compound  space group  case  theory  remark  result
CoCuAl3  P3m1  -  r2SCAN meta-GGA  -  net spin moment 0.00 Bohr magnetons per atom
Sb2O2(SO4)  C2/c, #15  (11-1) slab  r2SCAN meta-GGA  -  surface energy per unit area 0.18 J/m2
CsGaBr4  Pnma, #62  (102) slab  r2SCAN meta-GGA  -  surface energy per unit area 0.08 J/m2
Sr3YO4  I4/mmm, #139  -  r2SCAN, from the optical spectrum  -  conduction-electron plasma energy 3.73 eV
PbZrO3  R3m, #160  (01-12) slab  r2SCAN meta-GGA  -  surface energy per unit area 1.11 J/m2
Cu2In2TeS3  C2, #5  -  Boltzmann equation in the hybrid HSE06  -  ratio of coherences' conductivity κ_C to total lattice thermal conductivity at room temperature (Boltzmann equation, HSE06) 1.59 %; max/min LTC anisotropy at room temperature (DFT-HSE06 + BTE) 1.15; lattice contribution to the thermal conductivity at room temperature, minimized over direction (Boltzmann equation, HSE06 hybrid functional) 5.68 W/mK; HSE06 mean relative line width of the phonon modes at room temperature from the Peierls-Boltzmann equation 3.05 %; average lattice thermal conductivity at room temperature (HSE06) 6.11 W/mK
MgTiB4  P6/mmm  spin-orbit: if heavy  r2SCAN meta-GGA  -  minimum over directions of the phonon-limited resistivity ρ at room temperature (r2SCAN, with SOC correction if any) 6.26 uOhm cm; resistivity along the most resistive direction divided by that along the least resistive (r²SCAN, any spin-orbit correction included) 1.15; ρ_ph(77 K) from Ziman's formula (r2SCAN, with any SOC correction) 0.16 uOhm cm; relative temperature coefficient of the electron-phonon resistivity, d(ln ρ)/dT, at room temperature 0.587 % per K; electron Drude lifetime τ_D at room temperature from r2SCAN, with spin–orbit correction if any 35.6 fs; plasma frequency (r2SCAN, with any SOC correction) 4.48 eV
CsYCd2Te4  C2/m, #12  bands: hse06, direction: fastest, kelvin: 300, field: 100, length: 50  ensemble Monte Carlo (on r2SCAN's valleys corrected by HSE06)  -  drift velocity of electrons in an electric field of 100 kV/cm 0.28 10⁷ cm/s; mean electron energy ⟨E⟩ (F = 100 kV/cm) 0.074 eV; average electron velocity over the first 50 nm at 100 kV/cm 0.28 10⁷ cm/s; electron drift mobility in the field direction from Monte Carlo simulation 38 cm²/Vs
LiNiO2  C2/m, #12  temperature: 300  HSE06 hybrid DFT  -  τ_4ph⁻¹/τ_tot⁻¹ for heat-carrying phonons at room temperature (HSE06, Boltzmann equation) 16.0 %; cutoff MFP giving half of the total lattice thermal conductivity at room temperature by the BTE with the HSE06 hybrid functional 11.7 nm; HSE06 isotope effect P = κ_pure/κ_nat − 1 on the lattice thermal conductivity at room temperature 2.2 %
YCrWO6  P312, #149  -  r2SCAN meta-GGA  -  E_f -2.84 eV per atom
KAl3SnP4  P63mc  -  r2SCAN+rVV10  -  elastic shear modulus 38 GPa; E 96 GPa
Li2VF6  R-3  -  r2SCAN+U+rVV10  -  theoretical density 3.02 g cm⁻³; E_compound − E_competing phases 84 meV/atom
NaCuIn2Te4  I-42m, #121  -  r2SCAN+rVV10  -  theoretical density 5.16 g cm⁻³; E_compound − E_competing phases 53 meV/atom; E_coh 3.05 eV per atom
Mg7NiO8  P4/mmm, #123  -  Boltzmann equation in r2SCAN+U  without scattering by spins  κ_lat anisotropy ratio (max/min) at room temperature from BTE calculations using r2SCAN with a Hubbard U correction 1.05; κ_lat along the lowest-conductivity axis (T = 300 K, BTE, r²SCAN+U) 33.93 W/mK; mean phonon thermal conductivity κ_ph at room temperature calculated using r2SCAN with a Hubbard U correction 34.98 W/mK
K3NaCa2Si2S8  P2, #3  temperature: 300  Boltzmann equation in PET-MAD, on a structure that the potential relaxed and DFT didn't  -  MLIP-BTE fraction of phonon thermal conductivity arising from intermode tunneling at room temperature 30.96 %; MLIP-BTE ratio of four-phonon to total scattering for heat-conducting modes at room temperature 18.3 %; phonon mean free path at 50% cumulative lattice thermal conductivity at room temperature (BTE, machine-learning potential) 6.6 nm; BTE-calculated a-axis lattice thermal conductivity κ_L at room temperature using a machine learning potential (MLP) 1.21 W/mK; MLIP-based phonon thermal conductivity in the b direction at room temperature from Boltzmann transport theory 0.50 W/mK; c-axis phonon thermal conductivity κ_ph at room temperature (Boltzmann transport equation, MLFF) 0.98 W/mK
Ca4YO5  I4/m, #87  -  r2SCAN, from the optical spectrum  -  conduction-electron plasma energy 3.67 eV